Calculated properties

## zinc-blende AlAs (space group F-43m), N migration by the vacancy mechanism, path: the lowest for long-range travel, on As's site, paired with a vacancy of As, charge -1
r2SCAN results
remark: a rival form or path lies close; not checked against measurements
migration barrier at a hydrostatic volume change of -1.5%: 2.297 eV
migration barrier at a hydrostatic volume change of +1.5%: 2.284 eV
migration barrier at -2% biaxial strain in the (001) plane in the most favourable orientation: 2.196 eV
migration barrier at +2% biaxial strain in the (001) plane in the most favourable orientation: 2.074 eV
migration barrier at -1% strain under uniaxial stress along [110] in the most favourable orientation: 2.255 eV
migration barrier at +1% strain under uniaxial stress along [110] in the most favourable orientation: 2.221 eV

## beta-silicon carbide, antimony–vacancy pair moving on the silicon sublattice, path: the lowest for long-range travel, charge +1
r2SCAN results
remark: not checked against measurements
migration barrier at a hydrostatic volume change of -1.5%: 6.119 eV
migration barrier at a hydrostatic volume change of +1.5%: 5.634 eV
migration barrier at -2% biaxial strain in the (001) plane in the most favourable orientation: 5.795 eV
migration barrier at +2% biaxial strain in the (001) plane in the most favourable orientation: 5.200 eV
migration barrier at -1% strain under uniaxial stress along [110] in the most favourable orientation: 5.948 eV
migration barrier at +1% strain under uniaxial stress along [110] in the most favourable orientation: 5.788 eV